DFT results

## SiC (silicon carbide) (space group F-43m, #216), interstitial fluorine at the 90° Shockley partial with an carbon core, Burgers vector 1/6⟨112⟩, line along ⟨110⟩, glide plane (111), core structure: glide set, with the double-period reconstruction, one defect per 12.3 Å of line
HSE06 on r2SCAN geometries results
remark: the same calculation in r2SCAN missed its lab check in Si
binding energy to the dislocation (positive if they attract, Fermi level at mid-gap, charge 0 at the core and +1 in the bulk): 3.01 eV
binding energy to the dislocation (positive if they attract, charge +1): 2.97 eV
binding energy to the dislocation (positive if they attract, charge -1): 2.27 eV